Simulation summary

We ran N12-SX on Mn3Te8W [#166] and found that its net magnetic moment is 0.79 μB per atom.